Simulation summary

At the HSE06-D3(BJ)//r2SCAN+rVV10 with a CCSD(T) cluster correction level, the etch step (*O)2SiF2 + CF4(g) → (*O)SiF3 + *OCF3 (CF4 breaking the Si-O back bond; once the site has reacted with 1 HF) on α-cristobalite SiO2(101) with 4.9 F per nm² (1.63 nm² cell) (remark: not checked against measurements) shows an E_ads = E(surface + reactant) − E(surface) − E(reactant) of -0.16 eV and a ΔE (separated reactants → product) of 0.64 eV.
At the RPBE//r2SCAN+rVV10 level, the reaction NH3(g) → NH2* + H* (dissociative adsorption) at neighbouring atoms of two dimers in one row (bare Si and bare Si) on adsorbate-free Si(001)-(2×1) (2.36 nm² cell) (remark: not checked against measurements) shows an adsorption energy before reaction, E(adsorbed) − E(separated) of -1.09 eV.